Computed values

Crystal & Case & Functional & Remark & Ns↑ − Ns↓ in the atom's PAW sphere [electrons] \\
\hline
low-density amorphous InGaZnO4 (4.75 g/cm³) & H atom (neighbours Ga at 1.64 Å (which has 3 O), In at 2.00 Å (4 O); nearest O at 2.61 and 2.70 Å) at an O vacancy holding two H (charge +1; as two H on metals; the missing O was bonded to 2 In and 1 Ga; nearest metals Ga at 1.7 Å, In at 2.0 Å, In at 2.4 Å, Ga at 3.3 Å and Zn at 3.9 Å) & LAK on r2SCAN geometries & a learned potential made the glass; the structure isn't a minimum in HSE06; this form is never the stable one in HSE06 & 0.004 \\